Formula & System & Theory & Remark & Segregation energy from the energetically most favorable site in bulk copper (negative if exothermic) [eV] \\
\hline
Bi diffusion along the Σ3 (111)[1-10] symmetric tilt grain boundary in fcc Cu & - & RPBE & the same calculation in r2SCAN missed its lab check & 0.03 \\
diffusion of Pd along the Cu(111)–Ru(0001) coincidence boundary & 13:12 surface unit cells, twist angle 16.1°, in-plane strain in Ru of -2.7% and -2.7% & RPBE & the same calculation in r2SCAN missed its lab check; an idealized interface & -0.02 \\
interfacial diffusion of O at the Cu(111)/β-Si$_{3}$N$_{4}$(0001) coincidence interface & 9:1 coincidence cell, rotation angle 0°, Si$_{3}$N$_{4}$ strained by -0.3% and -0.3% & PBEsol & the same calculation in r2SCAN missed its lab check; an idealized interface & -2.68 \\
Pd diffusion along the coincidence interface of Cu(111) with Si-terminated 3C-SiC(111) & matched at 13:9 surface cells, rotated by 13.9°, SiC strained by -1.4% and -1.4% & PBEsol & the same calculation in r2SCAN missed its lab check; an idealized interface & -0.26 \\